Computed values

At the r2SCAN with HSE06 band edges level, interstitial Cu (Cu_i) in luzonite-type Ga0.75Al0.25As (an ordered alloy, in the growth that favours it most, with chemical potentials relative to the elements of 0 eV for Cu) (remark: a lower state may be missing; the guest may have taken a host atom's site; not checked against measurements) shows a formation energy E_f of the defect with charge -1 for a Fermi level at the top of the valence band of 3.74 eV. According to r2SCAN with HSE06 band edges, interstitial Ni (Ni_i) in ordered Ga0.25Al0.75P (P-43m, no. 215) (an ordered alloy, in the growth that favours it most, with chemical potentials relative to the elements of -0.47 eV for Ni) (remark: a lower state may be missing; not checked against measurements) has a formation energy E_f of the defect with charge +2 for a Fermi level at the top of the valence band of 0.72 eV, a formation energy E_f of the defect with charge +1 for a Fermi level at the top of the valence band of 0.84 eV, a formation energy E_f of the defect with charge 0 for a Fermi level at the top of the valence band of 1.54 eV and a formation energy (EF = Eg/2) of 1.54 eV.